Computed values

compound  space group  case  theory  remark  result
Cs2RbInP2  #72  point defect Vac_Rb  r²SCAN+rVV10 with HSE06 band edges  -  luminescence band width at room temperature for capture of an electron by the defect with charge 0 0.27 eV
ErMn4Al8(101) surface  #139  ErMn2Al2-terminated, with Al beneath and, on the other side, Al-terminated, with Al and Mn2Al2 beneath  r2SCAN  -  γ_avg 1.67 J m⁻²; mean tensile surface stress τ (in-plane average) 0.1 N/m
Ir0.25Rh0.75O2  #136  randomly mixed alloy  r2SCAN  -  formation energy per atom -1.0 eV/atom
monoclinic hafnia  #14  (S_O + S_O) complex  r2SCAN  S_O–S_O(+6) may not be converged; the host may rearrange around S_O–S_O(+6); a level of S_O–S_O may be missing  charge-state transition level (+6/+4) referenced to the VBM 0.49 eV
Zr8C5N3  R-3m  (0001) surface, ending in half a plane of Zr over 4 C  r2SCAN  -  vacuum work function 2.9 eV
lanthanum oxyiodide (LaOI)  #129  (001) face, I-terminated, with La beneath  r²SCAN+rVV10  -  theoretical surface gap 3.73 eV
Mg2(BO3)F  Pnma  Si on B's site  HSE06  -  charge-state transition level (+1/0) referenced to the VBM 3.55 eV; charge-state transition level (+1/0) under the CBM 2.99 eV; charge-state transition level (0/-1) referenced to the VBM 3.93 eV; charge-state transition level (0/-1) under the CBM 2.61 eV
RbHSO4  Pc  O vacancy, site 2a at 0.5 0.19 0.08  r²SCAN with HSE06 band edges  further charges may be stable  zero-phonon line for electron capture in charge state +1 5.78 eV; relaxation energy for electron capture in charge state +1 3.11 eV; peak photon energy emitted if electron capture by the +1 charge state is radiative 2.67 eV; luminescence band width at room temperature for capture of an electron by the defect with charge +1 1.21 eV
Ba8ZrTi7O24  #107  -  r2SCAN  -  NN Ti–O separation 1.81 Å; NN Zr–O separation 2.03 Å; NN Ba–O separation 2.78 Å
La8CN3  #12  -  r²SCAN+rVV10  -  average volume per atom 26 Å^3/atom
B2 IrGa(110) surface  -  IrGa-terminated, with IrGa beneath  r2SCAN  -  surface energy per unit area 1.2 J m⁻²
defect chalcopyrite zinc gallium telluride  #82  point defect Vac_Te[0], under tellurium-rich conditions  r²SCAN+rVV10  -  ΔEf 2.4 eV